Simulation summary

orthorhombic AlAsGaN (Pmm2, No. 25) | WC (remark: doubtful: it includes the strain energy of another functional's geometry) | formation energy referenced to the P-4m2 phases of Ga2NAs and Al2NAs -5.914 meV atom⁻¹